{"compound": "Mg3RhCu2In3(10-10) slab", "space_group": "P-62m", "system": "film 13.1 angstroms in thickness", "method": "HISS", "work function [eV]": 4.14}
{"compound": "NbW", "space_group": "Fd-3m", "method": "HSE06 hybrid DFT", "remark": "doubtful: it includes the strain energy of another functional's geometry", "formation energy [eV per atom]": -0.06}
{"compound": "SrCuBi(11-20) slab", "space_group": "P63/mmc", "system": "film 9.2 angstroms in thickness", "method": "HSE06 hybrid DFT", "ionization potential [eV]": 3.90}
{"compound": "V3Ni2(1 1 0) slab", "space_group": "I4/mmm", "system": "film 5.3 angstroms in thickness", "method": "DFT (PBEsol)", "work function [eV]": 4.38}
{"compound": "LaFeAl4(0 0 1) slab", "space_group": "Pmma", "system": "film 20.7 angstroms in thickness", "method": "optPBE-vdW", "remark": "doubtful: it includes the strain energy of another functional's geometry", "surface energy [J/m²]": 1.24}
{"compound": "NbCoAl", "space_group": "I4mm", "method": "HSE06 hybrid DFT", "density of states within about 0.4 eV of the Fermi level [states/eV per atom]": 0.339, "spin polarisation near the Fermi level [%]": -5.11, "largest spin moment on one atom [μB]": 1.782}
{"compound": "Rh2Pd(0001) slab", "space_group": "P-3m1", "system": "film 13.2 angstroms in thickness", "method": "TASK", "density of states within about 0.2 eV of the Fermi level [states/eV per atom]": 1.777}
{"compound": "Mg3Au2Ge4", "space_group": "C2/m", "method": "MS1", "remark": "doubtful", "density of states within about 0.4 eV of the Fermi level [states/eV per atom]": 0.304}
{"compound": "Ga4AlP3As2", "space_group": "Cm", "system": "neutral antisite Al on the As sublattice (next to 2 Al and 2 Ga), 30-atom cell, chemical potentials of the pure elements", "method": "PBEsol+D3(BJ)", "remark": "doubtful: it includes the strain energy of another functional's geometry", "formation energy [eV]": 3.36}
{"compound": "LaIrRhSb2", "space_group": "P4/nmm", "system": "(100) surface, 9.1 Å film", "method": "r2SCAN meta-GGA", "mean distance to the nearest neighbour [Å]": 2.678, "distance between the film's outermost nuclei [Å]": 7.526, "shortest distance between two atoms [Å]": 2.558}
{"compound": "MgHg3S3Se(11-20) slab", "space_group": "R3m", "system": "film 8.3 angstroms in thickness", "method": "HISS+SOC", "electron affinity [eV]": 4.28}
{"compound": "Mg3Au2Zn", "space_group": "P4/mmm", "method": "r²SCAN+SOC", "remark": "doubtful", "density of states within about 0.4 eV of the Fermi level [states/eV per atom]": 0.260}
{"compound": "InNbO4", "space_group": "P2/c", "system": "Ga incorporated on the In sublattice, substitution level 1/4", "method": "vdW-DF2", "remark": "doubtful: it includes the strain energy of another functional's geometry", "substitution energy [eV]": -0.01}
{"compound": "CsRbSrSe2O8", "space_group": "R3m", "method": "mBEEF", "remark": "doubtful: it includes the strain energy of another functional's geometry", "formation energy [eV per atom]": -1.78}
{"compound": "NbCoTe2", "space_group": "P3m1", "method": "PET-OMat-S+D3(BJ) (machine-learned potential)", "bulk modulus [GPa]": 66}
{"compound": "Fe2Ir5Rh5", "space_group": "P-1", "system": "neutral vacant Ir site (next to 3 Fe, 3 Ir and 6 Rh), simulation box of 36 atoms", "method": "r2SCAN meta-GGA", "remark": "not the ground state", "density of states within about 0.4 eV of the Fermi level [states/eV per atom]": 1.004, "spin polarisation near the Fermi level [%]": 3.54, "net spin moment of the cell [μB]": 20.4, "largest spin moment on one atom [μB]": 3.210}
{"compound": "HfZrMoO6", "space_group": "Cm", "method": "DFT (PBEsol)", "reflectance at 589 nm [%]": 20.17, "refractive index at 589 nm": 2.583, "extinction coefficient at 589 nm": 0.321, "refractive index at 193 nm": 2.454, "extinction coefficient at 193 nm": 1.046}
{"compound": "FePt2Pd2Ni3", "space_group": "P2/m", "method": "PBEsol+DMFT", "largest lasting moment of a d shell in the paramagnet [μB]": 2.946, "largest instantaneous moment of a d shell [μB]": 3.067}
{"compound": "LiAgAl2S4", "space_group": "I-42m", "system": "neutral antisite Al on the Ag sublattice, simulation box of 40 atoms", "method": "HSE06 hybrid DFT", "mean outward shift of the defect site's first shell of neighbours [Å]": 0.149, "largest shift of a host atom [Å]": 0.203}
{"compound": "TiNbNi2Si4", "space_group": "P4mm", "system": "neutral vacant Nb site, simulation box of 32 atoms", "method": "DFT (PBEsol)", "density of states within about 0.4 eV of the Fermi level [states/eV per atom]": 0.612}
{"compound": "Mo3S3Se2Te", "space_group": "P3m1", "system": "neutral vacant Mo site (next to 6 S), simulation box of 36 atoms", "method": "BEEF-vdW", "remark": "doubtful: the moment doesn't fit the electron count, so bands are partly filled on this k-mesh", "net spin moment of the cell [μB]": 1.701, "largest spin moment on one atom [μB]": 0.295}
{"compound": "At", "space_group": "Cmce", "system": "freestanding sheet, layer number N = 1", "method": "PBEsol+D3(BJ)", "ionization potential [eV]": 5.77}
{"compound": "TaW2MoN4", "space_group": "P-6m2", "method": "r²SCAN+SOC", "remark": "doubtful: it includes the strain energy of another functional's geometry", "formation energy [eV per atom]": -0.54}
{"compound": "Mn2Fe9Co5", "space_group": "P4/mmm", "system": "Au incorporated on the Co sublattice (site 3 of 3), substitution level 1/10", "method": "BEEF-vdW", "density of states within about 0.4 eV of the Fermi level [states/eV per atom]": 0.857, "spin polarisation near the Fermi level [%]": -3.48, "net spin moment of the cell [μB]": 67.99, "largest spin moment on one atom [μB]": 2.605}